Calculated properties

In3PSb2 (space group P3m1), Sn substituting for In (next to 1 P and 3 Sb), 1 in 12 | SCAN (remark: doubtful: it includes the strain energy of another functional's geometry) | substitution energy: 0.8 eV
Cu-Zn compound CuZn (space group #166), (11-20)-oriented surface, 6.5 Å film | LDA | mean distance to the nearest neighbour: 2.466 Å | distance between the film's outermost nuclei: 5.209 Å | shortest distance between two atoms: 2.416 Å
Hf-Ga compound HfGa (space group #187) | LDA | calculated band gap: 0.0 eV
CaCl2-type calcium bromide (space group #58), Se atom occupying a Br lattice site, 1 in 16 | HSE06@PBE | calculated widest gap near the Fermi level: 3.338 eV | calculated gap between filled and empty levels: 1.976 eV | net spin moment of the cell: 1 μB | largest spin moment on one atom: 0.350 μB
alpha-MoO3 (space group Pnma), sheet, 1 layer | r2SCAN+rVV10 | electron affinity: 6.9 eV; vs lab value: MoO3 (Pnma): electron affinity 6.4 eV
SiSSe (space group #156), Al atom occupying a Si lattice site, 1 in 9 | PBEsol+D3(BJ) (remark: doubtful: the moment doesn't fit the electron count, so bands are partly filled on this k-mesh) | net spin moment of the cell: 0.751 μB | largest spin moment on one atom: 0.055 μB
HfWN2 (hafnium tungsten nitride) (space group #164), (10-10)-oriented surface, 7.6 Å film | GGA-PBEsol | work function: 3.6 eV
BiSbSTe2 (space group #160), atomically thin sheet, 1 layer | PBE+D3(BJ) | cleavage energy: 0.4 J/m²